Compound	System	Method	Remark	Shortest adsorbate-to-substrate N–Mo bond distance [Å]	max. N-H bond length (adsorbate) [Å]
NH2 adsorbed on Mo(321) precovered with 2.4 (Cp) per nm²	1.67 nm² cell	rev-vdW-DF2	the layer rearranges into a lower form than its reference	2.15	1.03